First-principles data

Pb4SSe2Te in Imma, Imma order with 62% unlike pairs by PET-OMAD-S (machine-learned potential) → average volume per atom 29.2 Å³ per atom
Ag9InSn2 in No. 187 by GGA-PBEsol → average volume per atom 18.6 Å³ per atom
Nb10Cr in C2/m by MACE-MPA-0 (machine-learned potential) → average volume per atom 17.6 Å³ per atom
Co2CuPt in No. 99 by EAM (force field) → average volume per atom 12.1 Å³ per atom